Computed values

Zn_Ga (site 1 of 3) in Ga3Al5N7As [Cm] (1 out of 6) was studied in r2SCAN+SOC (remark: doubtful: it includes the strain energy of another functional's geometry), where its ΔE_sub equals -0.03 eV.

Si substituting for Ga in Rh2Ga2Ge [P-3m1] (1 in 12) was studied in r2SCAN+SOC, where its DOS near E_F (about ±0.4 eV) equals 0.433 states/eV per atom.

A neutral Ga vacancy in MgLaCuGa [F-43m] (32-atom cell, from the pure elements) was studied in PET-OMAD-S (machine-learned potential), where its formation energy E_f equals 0.90 eV.

Neutral V_Nb (site 1 of 3) in Nb7Ru [I4/mmm] (32 atoms/cell) was studied in r2SCAN+D3(BJ)+SOC, where its DOS near E_F (about ±0.4 eV) equals 0.899 states/eV per atom.

Within SevenNet-0 (machine-learned potential), a neutral Hf vacancy in HfFe2Al [P4/mmm] (32-atom cell, from the pure elements) is found to have a formation energy E_f of 3.34 eV.

Within DFT-r2SCAN, NdPtIn [P-62m] is found to have a DOS near E_F (about ±0.2 eV) of 0.786 states/eV per atom, a spin polarization near the Fermi level of 20.13 % and a largest on-site spin moment of 3.226 Bohr magnetons.

Within DFT-r2SCAN, neutral V_Ta (next to 7 Ta and 7 W) in Ta7W5 [Cmmm] (24 atoms/cell) is found to have a DOS near E_F (about ±0.4 eV) of 0.841 states/eV per atom.

Within DFT (LDA), S substituting for P (site 2 of 4) in a sheet of SiP2 (1 in 32) is found to have a computed widest band gap in the vicinity of the Fermi level of 1.254 eV and a computed energy gap between occupied and unoccupied states of 0.000 eV.

Within DFT-PBEsol, neutral V_Ag in TaCo4Ag [F-43m] (24 atoms/cell) is found to have a DOS near E_F (about ±0.4 eV) of 1.323 states/eV per atom, a spin polarization near the Fermi level of -45.87 %, a net magnetic moment of the simulation cell (spin only) of 12.68 Bohr magnetons and a largest on-site spin moment of 1.026 Bohr magnetons.

Within r2SCAN+rVV10, HfZrVS6 [R3] is found to have a net magnetic moment μ of 0.11 μB per atom.

Neutral V_Si (site 3 of 4) in SnGeSi4 [P-3m1] (36-atom supercell, referenced to the pure elements) was studied in DFT-PBEsol (remark: doubtful), where its formation energy E_f equals 2.63 eV.

Within DFT (LDA), neutral V_Ni in CaNi2SiAs [I4mm] (25 atoms/cell) is found to have a DOS near E_F (about ±0.4 eV) of 0.603 states/eV per atom.

Within DFT-PBEsol, Cd3Pb5Sn2Se4Te6 [C2] is found to have a computed energy band gap of 0.00 eV.

Zr4C3P (11-20) [R-3m] (t_film = 6.7 Å) was studied in vdW-DF-cx, where its DOS near E_F (about ±0.2 eV) equals 0.406 states/eV per atom.

roquesite (CuInS2) was studied in DFT-HSE06, where its computed energy band gap equals 1.33 eV. In experiments on it, the band gap is 1.5 eV (chalcopyrite).

InAuCuBi (11-20) [P3m1] (t_film = 8.7 Å) was studied in DFT-HSE06, where its work function equals 4.38 eV.

Within GFN1-xTB (tight binding), ordered Si0.125Ge0.875 [Cm] is found to have a mean atomic volume of 24.0 Å³ per atom.

Within HSE03, LiCu3AgZn4 [Imm2] is found to have a DOS near E_F (about ±0.4 eV) of 0.238 states/eV per atom and an E_mix (ref. LiAg4Zn4 and LiCu4Zn4, both I4/mmm) of 13.55 meV atom⁻¹.

CoAu2Zn5 (1 0 0) [I4/mmm] (t_film = 9.8 Å) was studied in HSEsol, where its computed energy band gap equals 0.00 eV.

Zr2V2C3N [C2/m] was studied in PBEsol+DMFT, where its computed energy band gap equals 0.00 eV.

Within r2SCAN+SOC, Na_Nb in Nb3Te4 [P6_3/m] (1 out of 18) is found to have a DOS near E_F (about ±0.4 eV) of 0.378 states/eV per atom.

Within DFT-HSE06, the (110) surface of NbIrCuAl [F-43m] (6.5 Å film) is found to have a computed energy band gap of 0.00 eV.

Rb2NaP (10-10) [P6_3/mmc] (t_film = 9.1 Å) was studied in DFT-PBEsol (remark: doubtful: the gap is so narrow that the bands may be crossed or inverted), where its computed energy band gap equals 0.02 eV.

V substituting for In (4-fold site) in Pt3In7 [Im-3m] (1 in 28) was studied in DFT-r2SCAN, where its unit-cell edge length a equals 9.488 angstrom, its ⟨d⟩ from the doped site to its 4 NNs equals 2.801 angstrom and its ΔV/V (per-atom volumes) equals -0.494 %.

Be6Mn8Si6O24SeS [P23] was studied in DFT-HSE06 (remark: not the ground state), where its VRH shear modulus G equals 48.78 GPa, its E_VRH equals 129.3 GPa, its largest on-site spin moment equals 4.344 Bohr magnetons, its E_mix (ref. Be3Mn4Si3O12S and Be3Mn4Si3O12Se, both P-43n) equals 0.694 meV atom⁻¹, its ν (Hill average) equals 0.325 and its longitudinal wave velocity of the polycrystalline aggregate equals 7.512 km/s.

Within r2SCAN+D3(BJ)-ATM, MgSi2O5 [Cmcm] is found to have a formation energy from the elements of -2.85 eV per atom.

Within DFT-r2SCAN, Mn3Fe3Ni4 (1 1 0) [P4/mmm] (t_film = 6.9 Å) is found to have a net magnetic moment μ of 2.23 μB per atom.

Within DFT-r2SCAN, elpasolite Rb2NaCrF6 (1 1 0) (t_film = 11.9 Å) is found to have a γ_surf of 0.53 J m-2.

Within PET-MAD-S 1.6 (machine-learned potential), Al3Ga2N3As2 [C2] is found to have a compression modulus of 127 GPa.

Within DFT-PBEsol, the (10-10) surface of TaNbN2 [P-62m] (10.3 Å film) is found to have a DOS near E_F (about ±0.2 eV) of 0.443 states/eV per atom.

Within HISS+SOC, Ba2ZnAl2 (0 1 0) [Immm] (t_film = 13.7 Å) is found to have a DOS near E_F (about ±0.2 eV) of 0.600 states/eV per atom.

Within DFT-r2SCAN, neutral V_O (site 3 of 4) in Hf2TiSiO8 [Cmm2] (24 atoms/cell) (remark: doubtful: the result may have an error that comes from the set-up or the analysis) is found to have an average outward displacement of the defect's nearest neighbors of 0.226 angstrom.